Simulation summary

## AgCuNiBi (F-43m), on the lattice of AgCuNiSn
GGA-PBE results
average DOS within approximately ±0.2 eV of the Fermi level: 0.342 states/eV per atom
⟨v<sub>F</sub>⟩: 6.526 10⁵ m/s
maximum local spin moment: 0.000 μ_B

## beta-strontium disilicide, +0.75% biaxial strain in the (001) plane
GGA-PBE results
average DOS within approximately ±0.2 eV of the Fermi level: 0.301 states/eV per atom
strain energy per atom: 0.776 meV per atom
avg. in-plane stress (+ = tension): 0.749 GPa

## Li2CuTlAs2 (R3m), at 10 GPa
LAK results
average DOS within approximately ±0.2 eV of the Fermi level: 0.057 states/eV per atom

## Ca<sub>2</sub>RhVO<sub>6</sub> (P4/mmm)
GGA-PBEsol results
average DOS within approximately ±0.2 eV of the Fermi level: 0.447 states/eV per atom

## Ni<sub>3</sub>CuAl<sub>4</sub> (P4/mmm)
r²SCAN+rVV10 results
average DOS within approximately ±0.2 eV of the Fermi level: 0.293 states/eV per atom

## Na<sub>3</sub>In (I4/mmm), at 6 GPa
WC results
average DOS within approximately ±0.2 eV of the Fermi level: 0.459 states/eV per atom
⟨v<sub>F</sub>⟩: 6.337 10⁵ m/s

## ZnAl<sub>2</sub>Te<sub>4</sub> (zinc aluminum telluride), ultrathin sheet
WC results
average DOS within approximately ±0.2 eV of the Fermi level: 0.205 states/eV per atom

## Pb<sub>4</sub>C<sub>3</sub>Ge (P-4m2)
DFT-LDA results
remark: doubtful
average DOS within approximately ±0.2 eV of the Fermi level: 0.196 states/eV per atom

## HfMoN<sub>2</sub> (P-6m2), -2% biaxial strain in the (0001) plane
BLYP results
average DOS within approximately ±0.2 eV of the Fermi level: 0.588 states/eV per atom

## Hf2Zr3CN4 (I4mm), +1% uniaxial strain along [110]
revTPSS results
average DOS within approximately ±0.2 eV of the Fermi level: 0.305 states/eV per atom

## Zn2Ga2Te5 (P-3m1)
PBE+D3(BJ) results
average DOS within approximately ±0.2 eV of the Fermi level: 0.415 states/eV per atom

## TlCu4Se3 (P4/mmm), -1% uniaxial strain along [001]
GGA-PBEsol results
average DOS within approximately ±0.2 eV of the Fermi level: 0.345 states/eV per atom
strain energy per atom: 0.211 meV per atom
uniaxial stress (tension positive): -0.375 GPa

## half-Heusler NiMnSb (F-43m)
r²SCAN results
average DOS within approximately ±0.2 eV of the Fermi level: 0.256 states/eV per atom
⟨v<sub>F</sub>⟩: 8.245 10⁵ m/s
DOS spin polarization near E<sub>F</sub>: 67.37 %
maximum local spin moment: 3.887 μ_B
observed: ordered moment 3.85 μB (half-Heusler, for Mn, spin moment only, XMCD sum rules)

## LiPtIn<sub>2</sub> (Fm-3m)
GGA-PBE results
average DOS within approximately ±0.2 eV of the Fermi level: 0.251 states/eV per atom
⟨v<sub>F</sub>⟩: 10.68 10⁵ m/s
Hill shear modulus: 29.71 GPa
VRH-averaged elastic modulus E: 79.66 GPa
elastic stiffness constant C<sub>11</sub>: 100.7 GPa
elastic stiffness constant C<sub>12</sub>: 74.63 GPa

## NbMoSe<sub>4</sub>, ultrathin sheet
PW91 results
average DOS within approximately ±0.2 eV of the Fermi level: 0.665 states/eV per atom

## WTiO<sub>4</sub> (Cmmm), -0.75% biaxial strain in the (001) plane
GGA-PBE results
average DOS within approximately ±0.2 eV of the Fermi level: 0.634 states/eV per atom
strain energy per atom: 1.648 meV per atom
avg. in-plane stress (+ = tension): -3.027 GPa

## AuScSTe (R3m)
LAK results
remark: doubtful
average DOS within approximately ±0.2 eV of the Fermi level: 0.029 states/eV per atom

## BaGe (barium monogermanide) (Cmcm)
GGA-PBE results
average DOS within approximately ±0.2 eV of the Fermi level: 0.334 states/eV per atom

## γ-TiAl (P4/mmm)
r²SCAN results
average DOS within approximately ±0.2 eV of the Fermi level: 0.781 states/eV per atom
⟨v<sub>F</sub>⟩: 4.153 10⁵ m/s
relative energy vs. the P3m1 polymorph: -345.3 meV per atom

## IrPt3 (P4/mmm)
GGA-PBE results
average DOS within approximately ±0.2 eV of the Fermi level: 1.713 states/eV per atom

## MgAg2In (Fm-3m), on the lattice of LiAg2In
DFT-LDA results
average DOS within approximately ±0.2 eV of the Fermi level: 0.193 states/eV per atom
⟨v<sub>F</sub>⟩: 14.58 10⁵ m/s

## HfTiS2Se2, sheet
MS2 results
remark: doubtful
average DOS within approximately ±0.2 eV of the Fermi level: 0.067 states/eV per atom

## VS2 (P63mc), on the lattice of SnS2
rev-vdW-DF2 results
average DOS within approximately ±0.2 eV of the Fermi level: 1.223 states/eV per atom
DOS spin polarization near E<sub>F</sub>: 89.73 %
maximum local spin moment: 1.267 μ_B

## SnSb<sub>7</sub> (R3m), +1% uniaxial strain along [11-20], other dimensions held
DFT-LDA results
average DOS within approximately ±0.2 eV of the Fermi level: 0.332 states/eV per atom
strain energy per atom: 0.764 meV per atom
uniaxial stress (tension positive): 0.838 GPa